Simulation summary

DD-PBE0 on HSE06 geometries predicts that Ni on Hf's site in monoclinic HfO2 [P21/c] (charge 0, spin 1, about C1 symmetry, nucleus: O with 3 Hf at 2.03 to 2.16 Å, 4.5 Å from the atom with the most spin) (remark: the ground state is unsure) has an isotropic ¹⁷O hyperfine coupling a of -2.73 MHz, an axial ¹⁷O hyperfine coupling b (A∥ = a + 2b) of -3.02 MHz, a quadrupole coupling eQVzz/h of ¹⁷O of -1.04 MHz and a net spin on the atom (in its Voronoi cell) of 0.033 electrons.
DD-PBE0 on HSE06 geometries gives the (C_Si–V_O) defect complex in quartz (SiO₂) [P3₂21, No. 154] (charge -1, spin 1/2, about C1 symmetry, nucleus: O with 2 Si at 1.62 to 1.65 Å, 3.08 Å from the atom with the most spin) an isotropic ¹⁷O hyperfine coupling a of -6.69 MHz, an axial ¹⁷O hyperfine coupling b (A∥ = a + 2b) of -0.91 MHz, a quadrupole coupling eQVzz/h of ¹⁷O of -6.43 MHz and a net spin on the atom (in its Voronoi cell) of 0.008 electrons.
hybrid DFT (HSE06) gives a V_Al center in theta-Al₂O₃ (charge +1, spin 1, on the Al site with 4 O at a mean 1.77 Å, about C1 symmetry, nucleus: O with 1 O at 1.32 Å and 1 Al at 1.90 Å, 5.46 Å from the atom with the most spin) (remark: the state is in doubt) an isotropic ¹⁷O hyperfine coupling a of -18.4 MHz, an axial ¹⁷O hyperfine coupling b (A∥ = a + 2b) of -32.1 MHz, a quadrupole coupling eQVzz/h of ¹⁷O of -14.5 MHz, a field-gradient asymmetry η of 0.57, a net spin on the atom (in its Voronoi cell) of 0.353 electrons and a net s spin on the atom (in its PAW sphere) of 0.007 electrons.